compound & symmetry & functional & density of states within about 0.4 eV of the Fermi level [states/eV per atom] \\
\hline
HfZrMoS6 & P-31m & vdW-DF-cx & 0.422 \\